α-cristobalite SiO2(101) with 4.9 single Si-OH groups per nm², reaction O-Hf(NEtMe)2(OH)* + H2O → O-Hf(NEtMe)(OH)2* + HNEtMe (co-reactant's ligand exchange; following O-H* + Hf(NEtMe)4 → O-Hf(NEtMe)3* + HNEtMe and then O-Hf(NEtMe)3* + H2O → O-Hf(NEtMe)2(OH)* + HNEtMe; the grafted Hf is bonded to one O and one OH of the surface), surface supercell of 1.63 nm²
functional: r²SCAN+rVV10
r(Hf-O), bond formed, in the product geometry: 1.94 Å